First-principles data

1. bixbyite In2O3, Au dopant on an In site, indium site of S6 point symmetry, uncharged defect: DFT-r2SCAN distance of the gold atom from its nominal lattice position 0.00 Å